{"compound": "vanadium monophosphide", "system": "film with its surfaces parallel to the (101̄0) planes, ≈8 Å thick, P → Se substitution at the outermost P sites", "method": "LDA", "DOS within ~0.2 eV of EF [states/eV per atom]": 1.057, "maximum local spin moment [μ_B]": 0.000}
{"compound": "hcp lanthanum metal", "space_group": "P6₃/mmc, No. 194", "system": "(0001) slab, d_slab = 6.0 Å", "method": "rev-vdW-DF2", "DOS within ~0.2 eV of EF [states/eV per atom]": 1.568}
{"compound": "tungsten ruthenium oxide WRuO₄", "space_group": "Cmmm, No. 65", "method": "GGA-PBE", "DOS within ~0.2 eV of EF [states/eV per atom]": 0.462}
{"compound": "Ti3Cr2N5", "space_group": "C2/m", "method": "GGA-PBE", "DOS within ~0.2 eV of EF [states/eV per atom]": 0.286, "spin polarisation of the electronic states near the Fermi level [%]": -52.72, "maximum local spin moment [μ_B]": 2.299}
{"compound": "wolfram", "system": "film with its surfaces parallel to the (110) planes, film thickness ~11 Å", "method": "GGA-PBE", "DOS within ~0.2 eV of EF [states/eV per atom]": 0.720}
{"compound": "manganese iron germanide Mn₂FeGe", "space_group": "Ama2, No. 40", "method": "GGA-PBEsol", "DOS within ~0.2 eV of EF [states/eV per atom]": 0.788, "spin polarisation of the electronic states near the Fermi level [%]": 9.04, "maximum local spin moment [μ_B]": 1.617}
{"compound": "barium aluminum silicide Ba₃Al₂Si₂", "space_group": "Immm, No. 71", "system": "(010) slab, d_slab = 10.0 Å", "method": "r²SCAN", "DOS within ~0.2 eV of EF [states/eV per atom]": 0.629}
{"compound": "iron rhodium", "system": "film with its surfaces parallel to the (110) planes, ≈8 Å thick, Fe → Mg substitution at the outermost Fe sites", "method": "r²SCAN", "DOS within ~0.2 eV of EF [states/eV per atom]": 0.423, "spin polarisation of the electronic states near the Fermi level [%]": -19.45, "maximum local spin moment [μ_B]": 3.324}